Simulation summary

- Ga3SbAs2 (space group P3m1), neutral arsenic-site vacancy (VAs) (site 1 of 4), 48-atom cell, chemical potentials of the pure elements: PET-OMat-S (machine-learned potential) energy of formation 2.77 eV
- ilmenite-type zinc metatitanate, neutral lithium at an interstitial site (Li(i)), 40-atom cell, chemical potentials of the pure elements: SevenNet-l3i5 (machine-learned potential) energy of formation -0.75 eV
- AlBSb2 (space group R3m), neutral Sb vacancy (next to 3 Al and 1 B), 28-atom cell, from the pure elements: r²SCAN energy of formation 1.61 eV
- ScTaFeCo (space group P4mm), neutral scandium-site vacancy (VSc), 32-atom cell, chemical potentials of the pure elements: SevenNet-l3i5 (machine-learned potential) energy of formation 2.89 eV